DFT results

When RaBaBi [I4/mmm] is calculated with r2SCAN, the logarithmic moment ω<sub>log</sub> of the Eliashberg spectral function at the r2SCAN level is 5.6 meV and the r2SCAN product λ⟨ω²⟩ of EPC constant and mean square phonon frequency is 12 meV².

We ran PET-OMAD, harmonic, on a structure that the potential relaxed and DFT didn't on Na2HgGe [Cmcm] (element: Na) and found that its one-dimensional root-mean-square displacement of sodium at 298 K (MLIP) is 0.177 Å.